First-principles data

When the aqueous cleavage of the Sc-N bond of Sc(OH)2(H2O)-NHSc(OH)2(H2O) (a cluster model of ScN) by HF2⁻ (3 further explicit waters, etchant at 1 mol/L, a path on which the metal first binds the new group) is calculated with ωB97M-V/SMD//B3LYP-D4 (remark: this method missed its lab check; includes the metal's uptake of water; the metal may hold too few waters; forms with a further bridge, which can be much lower, were left out), the electronic energy of the entrance-channel complex relative to the separated-reactant asymptote is -176.6 kJ mol⁻¹, the electronic energy of the first transition state (Sc-F bond formation) relative to the separated reactants is -159.1 kJ mol⁻¹, the electronic energy change from the separated reactants to the first intermediate (metal bearing a new group other than water, bond still intact) is -210.0 kJ mol⁻¹, the ΔE‡_elec (separated reactants → TS2, Sc–F bond formation) is -164.7 kJ mol⁻¹, the electronic energy of the second intermediate (bond intact, new non-water ligand on the metal) relative to separated reactants is -238.4 kJ mol⁻¹ and the electronic energy of TS3 (Sc–N bond cleavage and H transfer) relative to separated reactants is -181.9 kJ mol⁻¹.

When an isolated pair of neutral He and As atoms (lowest electronic state found, spin-unrestricted) is calculated with scalar-relativistic r²SCAN, the ⟨S²⟩ at 0.7 Å is 0.76, the ⟨S²⟩ at 0.8 Å is 0.76, the ⟨S²⟩ at 0.9 Å is 0.76, the ⟨S²⟩ at 1 Å is 0.76, the ⟨S²⟩ at 1.1 Å is 0.76 and the ⟨S²⟩ at 1.2 Å is 0.76.

When an isolated slab with 8 metal-atom layers built from bulk ferroelectric Pca21 ZrO<sub>2</sub> in the (101) orientation (polar axis [001], coverage of 2 H<sub>2</sub>O per 37 Å² on each face, with 1 H⁺ per 37 Å² shifted from the positive face to the negative face) is calculated with r²SCAN+rVV10 (remark: not checked against measurements), the percentage change from bulk in the separation of cation layers 1 and 2 (labelled from the positively polarised face) is -5.5 %, the percentage change from bulk in the separation of cation layers 2 and 3 (labelled from the positively polarised face) is 3.0 %, the percentage change from bulk in the separation of cation layers 3 and 4 (labelled from the positively polarised face) is -1.6 %, the percentage change from bulk in the separation of cation layers 4 and 5 (labelled from the positively polarised face) is 0.7 %, the percentage change from bulk in the separation of cation layers 5 and 6 (labelled from the positively polarised face) is -0.5 % and the percentage change from bulk in the separation of cation layers 6 and 7 (labelled from the positively polarised face) is 0.6 %.

We ran PBEsol on HSE06 geometries on an O vacancy with added N (charge +4; spin moment 1 μB; 0.4 Å into the amorphous SiO2 from the interface; nearest its centre are N at 0.0 Å, O at 1.1 Å and In at 2.7 Å) in a stack of amorphous SiO2 on amorphous InGaZnO4 (remark: atoms' shifts narrowly missed their lab check; one small model of the interface; includes a wider rearrangement of the stack; atoms move off their sites; the passivant doesn't stay bonded at the defect) and found that its defect-induced O 1s BE shift in the initial-state approximation (one atom, 1.1 Å from the defect center) is 5.83 eV, its defect-induced In 3d BE shift in the initial-state approximation (one atom, 2.7 Å from the defect center) is 1.25 eV, its initial-state ΔBE(O 1s) due to the defect (single atom, lower ΔBE of 2 site types 2.9 Å from defect center) is 1.06 eV, its defect-induced O 1s XPS binding energy shift in the initial-state approximation for the one atom of the higher-valued of 2 types located 2.9 Å from the center of the defect is 1.29 eV, its defect-induced In 3d BE shift in the initial-state approximation (one atom, 3.0 Å from the defect center) is 1.23 eV and its initial-state ΔBE(O 1s) due to the defect (single atom, lower ΔBE of 2 site types 3.1 Å from defect center) is 1.02 eV.

We ran B3LYP-D4/C-PCM on the first intermediate in the aqueous cleavage of the Si-Si bond of SiH(SiH3)F-SiH3 (a cluster model of silicon) by OH⁻ (3 further explicit waters, etchant at 1 mol/L, associative path; at this point: adduct) and found that its silicon–silicon separation along the bond to the leaving group is 2.352 Å, its new Si–O bond length is 1.806 Å and its angle subtended at the central atom by the added group and the leaving group is 98 deg.

We ran ωB97M-V/SMD//B3LYP-D4 on the third activated complex of the reaction in which an aqueous H<sub>2</sub>F<sub>3</sub>⁻ ion breaks the silicon–germanium bond of the SiGe model compound Si(GeH<sub>3</sub>)(OH)<sub>2</sub>-GeH<sub>3</sub> (3 further explicit waters, etchant at 1 mol/L, associative path; at this point: Si-Ge breaks) and found that its Wiberg index of the scissile Si–Ge bond to the leaving group is 0.24, its IAO-derived charge of the silicon center is 1.52 e and its IAO partial charge of the leaving germanium atom is -0.34 e.

When an O atom (bonded to 2 In and 1 Zn; 3.39 Å from the defect) at an O vacancy holding one H (charge -1; as H on metal; the missing O was bonded to 3 In; nearest metals In at 1.9 Å, In at 2.0 Å, In at 2.2 Å, Zn at 3.0 Å and In at 3.1 Å) in amorphous InGaZnO4 is calculated with LAK on r²SCAN geometries (remark: such values missed their lab check; a learned potential made the glass; it may ionize in a larger cell; metals trap two of the electrons, and in HSE06 such forms are almost never as stable as charge +1), the ¹⁷O quadrupole coupling constant (C_Q) is 3.17 MHz.

We ran DFT (r2SCAN) on interstitial O in amorphous In-Ga-Zn-O with an In:Ga:Zn atomic ratio of 2:1:3 (at a site where it rests at charge 0 as a peroxide ion, with O bonded to In at 2.15 Å, In at 2.27 Å, and O bonded to Zn at 1.93 Å, Zn at 2.07 Å) (remark: a learned potential made the glass; not checked against measurements, and a related check on crystals missed; one site in one model) and found that its transition level ε(2−/0) measured from the VBM is 0.45 eV.

We ran ωB97M-V/SMD//B3LYP-D4 on the aqueous cleavage of the Al-O bond of [Al(OH)3-OSi(OH)3]⁻ (a cluster model of a silicate of Al) by acid hydrolysis with H3O⁺ (1 M etchant, +3 explicit H2O, hydrolytic cleavage) (remark: this method missed its lab check; includes the metal's uptake of water; the metal may hold too few waters; forms with a further bridge, which can be much lower, were left out) and found that its ΔG of the reactant complex vs. separated reactants (25 °C) is -21.0 kJ mol⁻¹, its ΔG<sub>TS</sub> relative to the free reactants for Al–O bond scission at 25 °C is 22.1 kJ mol⁻¹ and its free energy of the product complex with respect to the isolated reactants at 25 °C is 2.8 kJ mol⁻¹.

We ran rev-vdW-DF2 with HSE06 band edges on interstitial Cr in B4C [Cm] (with the pure elements as reservoirs) (remark: a lower state may be missing; not checked against measurements) and found that its defect formation energy E^f for a mid-gap Fermi level is 4.33 eV and its stable charge state q at midgap E<sub>F</sub> is 0.00 e.

When interstitial Ru in amorphous TiO<sub>2</sub> (charge state +4, averaged over cells) is calculated with r²SCAN+rVV10 on r²SCAN geometries (remark: not checked against measurements; a learned potential made the glass; a lower path may be missing), the E<sub>m</sub> for migration 10 Å away from the lowest-energy site is 3.34 eV.

We ran HSEsol on substitutional Zn on the Si site in alpha-quartz silica (lowest-energy configuration for each charge state) (remark: not checked against measurements) and found that its transition level ε(−/0) measured from the VBM is 2.41 eV.

When a Ga atom (bonded to 5 O; 3.20 Å from the defect) at interstitial H (charge -1; as a hydroxyl; nearest metals Ga at 2.3 Å, Ga at 2.4 Å, In at 2.6 Å, Ga at 2.8 Å and Ga at 3.0 Å) in a-In-Ga-O (cation ratio In:Ga = 1:5) is calculated with LAK on r²SCAN geometries (remark: such values missed their lab check; a learned potential made the glass; metals trap two of the electrons, and in HSE06 such forms are almost never as stable as charge +1), the gallium-71 quadrupolar coupling C_Q is -16.1 MHz.

We ran rev-vdW-DF2//r²SCAN+rVV10 on the reaction O-H* + Hf(MeCp)2Me2 → O-Hf(MeCp)2Me* + CH4 (Hf(MeCp)2Me2 = dimethylbis(methylcyclopentadienyl)hafnium) on β-Si<sub>3</sub>N<sub>4</sub>(0001) surface terminated with 6.0 OH nm⁻² and 6.0 NH nm⁻² (A = 1.50 nm² per cell) (remark: r2SCAN+rVV10 missed its lab check on barriers; the slab has a lower form) and found that its activation barrier relative to the adsorbed state is 0.44 eV and its transition-state level, with the zero of energy at the separated reactants is -0.21 eV.

When an F atom (bonded to Al of the surface; one of 2 alike) of reacted NF3 (split into NO (with O from the slab, with no bond to the surface) and 3 × F (on Al)) on Al<sub>2</sub>O<sub>3</sub> (amorphous, 7.2 surface F per nm²) (adsorption density 0.90 nm⁻²) is calculated with r²SCAN ΔSCF on r²SCAN+rVV10 geometries (remark: not checked against measurements; one small patch, and a learned potential made the glass; the surface is metastable, as it has a lower form; other products may be lower), the F 1s initial-state shift vs. N-bound F in NF<sub>3</sub>(g) is -1.67 eV.

We ran ωB97M-V/SMD//B3LYP-D4 on the transition state in the aqueous cleavage of the Ga-N bond of [Ga(OH)3-NH2]⁻ (a cluster model of GaN in an alkali) by acid hydrolysis with H3O⁺ (3 further explicit waters, etchant at 1 mol/L, hydrolysis; at this point: Ga-N breaks) and found that its Wiberg index of the scissile Ga–N bond to the leaving group is 0.10, its IAO-derived charge of the gallium center is 1.35 e and its IAO partial charge of the leaving nitrogen atom is -0.84 e.

We ran LC-ωPBE-D3(BJ)/SMD//B3LYP-D4 on the Si–Cl cleavage reaction of SiCl<sub>3</sub>-Cl with OH⁻ in water (associative pathway, 3 additional explicit waters, etchant concentration 1 mol/L) (remark: this method missed its lab check) and found that its Gibbs energy of activation at 25 °C taken as the largest increase from the reactants or any preceding minimum is 56.2 kJ mol⁻¹ and its common logarithm of the transition-state theory (TST) rate per bond per second in 1 molar etchant at 25 °C is 2.9.

We ran optB88-vdW//r²SCAN+rVV10 on pentakis(dimethylamido)tantalum adsorbed on a full inhibitor layer of acetylacetone (enol) (bound by Hacac → C5H7O2* + ½ H2; 2.5 per nm²) on clean Ru(0001) surface (A = 1.57 nm² per cell) (remark: not checked against measurements) and found that its molecular adsorption energy, E(surface + molecule) − E(surface) − E(molecule) is -1.30 eV.

When the crystal surface cut parallel to the (3 2 -1) plane of WSi<sub>2</sub> (tungsten disilicide) (C11b structure, unreconstructed, vicinal to (110), lowest-energy edge termination in PBEsol at midway chemical potentials, whose least coordinated atom is Si with 5 neighbours, stoichiometric) is calculated with r²SCAN+rVV10 on rescaled PBEsol geometries (remark: not checked against measurements), the surface energy σ is 2.78 J/m².

When cubic CdRuY<sub>4</sub> [F-43m] (at the r2SCAN equilibrium geometry) is calculated with r²SCAN + SOC, the ρ₀λ product (constant mean free path approximation) is 64.5 ×10⁻¹⁶ Ω m².

When a substitutional Te impurity in Si (silicon) (lowest-energy configuration for each charge state) is calculated with DD-r²SCAN, the relaxation volume in charge state +2 with the Fermi level at the valence band maximum is 13.7 Å3, the relaxation volume for q = +2, E<sub>F</sub> at the CBM is 8.2 Å3, the dE_f/dε_∥ ((001) biaxial strain, tension positive, charge state +2, E<sub>F</sub> = E<sub>VBM</sub>) is -107 meV/% and the ∂E<sub>form</sub>/∂ε for [110] uniaxial loading with free lateral relaxation, tensile strain positive, charge +2, Fermi energy at the VBM is -50 meV/%.

When the gas-phase dissociation TeCl(NMe2) → TeCl + NMe2 is calculated with B2GP-PLYP-D3(BJ)//ωB97X-D3(BJ) (remark: not checked against measurements), the bond dissociation energy at 0 K is 2.01 eV.

When Gd-doped wurtzite AlN with Gd on 4.17% of cation sites (zero pressure, one Al<sub>46</sub>Gd<sub>2</sub>N<sub>48</sub> SQS, single-domain state) is calculated with r²SCAN+rVV10 (remark: not checked against measurements), the stress-form piezoelectric constant (e33) is 1.54 C/m², the stress-form piezoelectric constant (e31) is -0.60 C/m², the stress-form piezoelectric constant (e15) is -0.35 C/m² and the effective piezoelectric stress coefficient e<sub>31</sub>,f of a clamped film is -1.08 C/m².

We ran optB88-vdW//PBE0-D3(BJ) on the gas-phase reaction Al(CH3CH(CH2)CH3)2(Me-amd) → Al(CH3CH(CH2)CH3)2 + Me-amd (Me-amd: N,N'-dimethylacetamidinate) (remark: not checked against measurements) and found that its enthalpy change for the reaction at 298 K is 474.7 kJ mol⁻¹.

We ran a collision-limit estimate on ωB97M(2)//PBE0-D3(BJ) on the gas-phase reaction Sn(nPr)Cl3 → SnCl3 + nPr (remark: not checked against measurements) and found that its log10(k∞,max/s⁻¹) at 200 °C is -11.9, its log10(k∞,max/s⁻¹) at 300 °C is -6.3 and its log10(k∞,max/s⁻¹) at 400 °C is -2.4.

When gaseous Mo(NtBu)(NMe2)⁺ (cation of: (tert-butylimido)(dimethylamido)molybdenum) is calculated with ωB97M-V//ωB97X-D3(BJ) (remark: a ground state's spin is unsure), the ground state multiplicity M is 3.

When the reaction SnH4(g) → SnH3* + H* (dissociative adsorption) at the two atoms of one dimer (bare Ge and bare Ge) on otherwise hydrogen-terminated Si(001) 2x1 surface (A = 2.36 nm² per surface cell) is calculated with ωB97M-V//r²SCAN+rVV10 (remark: not checked against measurements), the adsorption energy before reaction (negative if bound) is -0.54 eV and the energy of the product relative to the separated reactants is -2.31 eV.

When the removal of one surface atom as CuF2(g) on initially clean Cu(110) after adsorption of 16.7 F atoms per nm² (surface area of 0.72 nm² per cell) is calculated with RPBE//r²SCAN+rVV10 (remark: not checked against measurements; a rebuilt layer, which a real surface needn't reach; an upper bound), the energy required for removal at the least strongly held site found, any ligands being taken from the surface is 1.63 eV.

We ran r²SCAN-D4//ωB97X-D3(BJ) on CH<sub>2</sub>FCl → CHFCl + H (gas phase) (remark: not checked against measurements) and found that its bond dissociation energy at 0 K is 3.95 eV.

When Co(CH3C(O)CHC(CH2)O)(acac) adsorbed on Co/Si-terminated CoSi(100) (acac: acetylacetonate) is calculated with RPBE//rev-vdW-DF2 (remark: the same calculation in rev-vdW-DF2 missed its lab check), the formation energy w.r.t. Co(s) + CH<sub>4</sub>(g) + H<sub>2</sub>O(g) + H<sub>2</sub>(g) is 13.46 eV.

We ran PBEsol on HSE06 geometries on the vacancy–vacancy complex (V<sub>C</sub>–V<sub>C</sub>) in 3C-silicon carbide (3C polytype, charge +1, spin 1/2, about Cs symmetry, nucleus: Si with 4 C at 1.88 to 1.92 Å, 3.1 Å from the atom with the most spin, mean of 2 alike) and found that its net spin within the atom's Voronoi cell is 0.005 electrons.

We ran LC-ωPBE-D3(BJ)/SMD//B3LYP-D4 on the aqueous oxidation of the Si-Si bond of SiH(OH)-SiH2 in the ring SiH(OH)(SiH2)3 (a cluster model of amorphous silicon) by HO2⁻ (3 further explicit waters, etchant at 1 mol/L, multistep oxidation) (remark: this method missed its lab check) and found that its ΔG of the reactant complex vs. separated reactants (25 °C) is -7.4 kJ mol⁻¹, its ΔG‡(TS1) vs. separated reactants (Si–O formation, 25 °C) is 16.3 kJ mol⁻¹, its G(adduct intermediate) − G(separated reactants) at 25 °C is -0.3 kJ mol⁻¹, its TS2 free energy relative to the sum of the isolated reactants (Si-O forms as Si-Si and O-O break with H transfer, T = 25 °C) is 18.9 kJ mol⁻¹ and its free energy of the product complex with respect to the isolated reactants at 25 °C is -563.8 kJ mol⁻¹.